Computed values

transition-state theory with Eckart tunneling on PW6B95-D3(BJ)//ωB97X-D3(BJ) gives the gas-phase reaction Si(CH3)3(OCH3) + HOSiH2OSiH2OH → Si(CH3)3(OSiH2OSiH2OH) + CH3OH (path: proton relay through the neighboring OH; second reactant: a molecular model of a pair of neighbouring silanols; surface modeled: silica) (remark: not checked against measurements; the direct proton transfer may be lower) a log10 of the rate constant in cm³ molecule⁻¹ s⁻¹ (100 °C, high-pressure limit) of -34.3, a log10 of the rate constant in cm³ molecule⁻¹ s⁻¹ (200 °C, high-pressure limit) of -30.8, a log10 of the rate constant in cm³ molecule⁻¹ s⁻¹ (300 °C, high-pressure limit) of -28.5 and a log10 of the rate constant in cm³ molecule⁻¹ s⁻¹ (400 °C, high-pressure limit) of -26.9.

hybrid DFT (HSE06) predicts that an H at an O vacancy site in amorphous In Zn oxide with In and Zn in the atomic ratio 1:3 (averaged over sites) (remark: a learned potential made the glass; not checked against measurements; in r2SCAN it would probably ionise first at some sites) has a lowest single-hop barrier (charge +1, from H on metal to a hydroxyl) of 1.23 eV.

transition-state theory on HSE06-D3(BJ)//r²SCAN+rVV10 predicts that the reaction SiHCl3(g) → SiHCl2* + Cl* (dissociative adsorption) at the two atoms of one dimer (bare Si and bare Si) on otherwise H-covered Si(001)-2×1, with one P atom just under the site (2.36 nm² cell) (remark: r2SCAN+rVV10 missed its lab check on barriers) has a log10 of the rate of crossing the barrier in s⁻¹ (from the gas at 1 Torr, per free site, 400 °C) of 2.4, a log10 of the rate of crossing the barrier in s⁻¹ (from the gas at 1 Torr, per free site, 600 °C) of 2.0, a log10 of the rate of crossing the barrier in s⁻¹ (from the gas at 1 Torr, per free site, 800 °C) of 1.9, a log10 of the rate of crossing the barrier in s⁻¹ (from the gas at 1 Torr, per free site, 1000 °C) of 1.8, a log10 of the rate constant of crossing the barrier in s⁻¹ (from the adsorbed state, 400 °C) of 9.4 and a log10 of the rate constant of crossing the barrier in s⁻¹ (from the adsorbed state, 600 °C) of 9.8.

r²SCAN-D4//ωB97X-D3(BJ) predicts that the vapor-phase elimination of atomic O from PO2F to give POF (remark: not checked against measurements) has a bond dissociation energy at 0 K of 4.89 eV.

DFT-PBEsol gives a random distribution of interstitial hydrogen in scandium trialuminide (Pm-3m) (concentration of 5.8 per 100 lattice sites, starting from the MLIP-selected site) (remark: the interstitials may not be on their most stable site) a density of states at the Fermi level of 0.34 states/(eV atom).

optB86b-vdW on r²SCAN geometries gives the Ag_Si defect in titanium disilicide (Fddd) (remark: not checked against measurements) a solution energy (against bulk Ag and bulk Si) of 2.23 eV.

rev-vdW-DF2 gives the elementary step CH3CHCH* + * → CH3CCH* + H* on Cu(111) a C-H distance in the transition state (breaking bond) of 1.56 Å, a magnitude of the transition state's imaginary frequency (rigid slab) of 926 cm-1, a net Bader charge on the adsorbate in the transition state of -0.63 e and a zero-point correction to the forward barrier of -0.18 eV.

LAK ΔSCF on r²SCAN geometries predicts that a Ga atom (with a share of the trapped electrons; neighbours O at 1.87, 1.88 and 1.90 Å; nearest metal Ga at 2.57 Å; 1.66 Å from the defect) at an O vacancy (charge 0; the missing O was bonded to 3 Ga; nearest metals Ga at 1.4 Å, Ga at 1.7 Å, Ga at 1.9 Å, Zn at 3.5 Å and Zn at 3.5 Å) in amorphous multicomponent oxide with In, Ga and Zn cations in a mole ratio of 1:3:2 (remark: not checked against measurements; a learned potential made the glass) has a core-level Ga 2p binding-energy shift (relative to its element's mean in the defect-free film) of -0.67 eV.

ωB97M-V//r²SCAN+rVV10 predicts that Cl2 adsorbed on hydroxylated monoclinic ZrO2(-111), with 4.5 bridging OH per nm² (coverage 0.75 per nm², reacted: split into Cl (on Zr) and OHCl (with OH from the surface, on Zr), 1 Cl-Cl bond opened) (remark: not checked against measurements; other products may be lower) has a reactive adsorption energy from the gas (negative if exothermic) of -0.87 eV.

r²SCAN+rVV10 gives tetrakis(dimethylamido)hafnium adsorbed on a full inhibitor layer of pyrrole (bound by pyrrole + OH* → C4H4N* + H2O; 3.3 per nm²), less one molecule per cell, on amorphous HfO2 with 6.7 OH per nm² (1.19 nm² cell) (remark: not checked against measurements; one patch of a glass that a learned potential made) a molecular adsorption energy (negative if bound) of -1.20 eV.

r²SCAN+rVV10 predicts that the reaction NH2* + PhSH → SPh* + NH3 (PhSH = benzenethiol) on amorphous Si3N4 with 4.3 NH2 and 4.3 NH per nm² (1.16 nm² cell) (remark: its edge-sharing tetrahedra may be unusually reactive; one patch of a glass that a learned potential made; the slab has a lower form) has a length of the new Si-S bond in the product of 2.17 Å.

r²SCAN+rVV10 with PBEsol's Born charges and ε∞ predicts that the Ruddlesden–Popper (RP) compound Sr4Ti3O10 ((001) film at +2% biaxial strain, space group Aea2, the ideal Ruddlesden-Popper cell's axes a ≤ b, single domain at 0 K and fixed strain) (remark: this method missed its lab check; the cell is polar, so this may be a frozen ferroelectric's response) has a mean static permittivity of 72.1, a static permittivity normal to the film of 29.3, a static permittivity along a of 93.5, a static permittivity along b of 93.5 and a static permittivity along c of 29.3.